Simulation summary

crystal, space group, method, result
Zr₂FeAl₃, R3̄m, HSE06, net magnetic moment 0.42 μB per atom
Al5N3O3, Pmm2, HSE06, lowest optical phonon at the zone centre (negative if imaginary) 117.4 cm⁻¹
Sr₂Ir₂InSi, P4mm, PET-OMat-S (machine-learned potential), formation energy -0.53 eV per atom
Mg₄ZnSe₅, I4/m, r²SCAN, density 4.590 g/cm³; mean distance to the nearest neighbour 2.695 Å; lattice constant a 8.606 Å; lattice constant c 5.446 Å; mean distance from the Se site to its 6 nearest neighbours 2.722 Å